First-principles data

Q: What does LDA on r2SCAN+rVV10 geometries give for an unsupported 6-cation-layer ZrO<sub>2</sub> (001) slab cleaved from the monoclinic P21/c phase (2×1 cell, bare, doped with 1 Al for Zr and 1 interstitial H per 54 Å² cell, dopants in the second cation layer) (remark: not checked against measurements)?
A: The reaction energy for Al doping that consumes corundum and H<sub>2</sub>O and yields monoclinic ZrO<sub>2</sub> is -0.035 eV per Al and the change in vacuum-level offset upon doping (face nearer the dopants minus far face) is -0.11 eV.

Task: estimate the r2SCAN+rVV10 result for a slab model of the orthorhombic Pca21 HfO<sub>2</sub> (010) surface (free-standing, 6 cation layers) (polar axis c, 2×1 cell, bare, doped with 2 Al for Hf and 1 O vacancy per 53 Å² cell, dopants in the second cation layer at the face with the higher vacuum level before doping) (remark: not checked against measurements).
Answer: solution energy relative to corundum and monoclinic HfO<sub>2</sub> 0.526 eV per Al and doping-induced change in the work function difference between faces (initially higher vacuum-level face minus initially lower) -0.39 eV

Q: What does one-shot HSE06 on r2SCAN+rVV10 orbitals and geometries give for an isolated slab of 6 cation layers cleaved from bulk rutile SnO<sub>2</sub> (P42/mnm) along the (110) plane (2×1 cell, bare, doped with 2 Al for Sn and 1 O vacancy per 43 Å² cell, dopants in the middle layers) (remark: not checked against measurements)?
A: The solution energy (taking up corundum and giving off rutile SnO2) is 1.039 eV per Al.